DFT results

Within ωB97M-V/SMD//B3LYP-D4 with no outer waters, the uncharged aqueous species [Ba(C6H6O7)(H2O)8] (distorted bicapped square antiprismatic, singlet, ligand bound by 1 alcohol OH and 1 carboxyl O, protonated at carboxyl O and coordinated alcohol O; ligand, in any protonation state: citrate) is found to have a Wiberg bond order of the Ba–O(carboxyl) bond of 0.04, a WBI(Ba–OH), ligand alcohol of 0.03 and a largest Wiberg index between barium and any aqua ligand of 0.04.